Calculated properties

r²SCAN+rVV10 predicts that RbPaSe3 (Pnma) has a net magnetization of 0.00 μB per atom.
r²SCAN+rVV10 predicts that MgAu8Sb (P4/m) has a net magnetization of 0.00 μB per atom.
GGA-PBE predicts that CaAlTiN3 (P6_3mc) has a net magnetization of 0.00 μB per atom.
r²SCAN+rVV10 gives KVWBr6 (P312) a net magnetization of 0.00 μB per atom.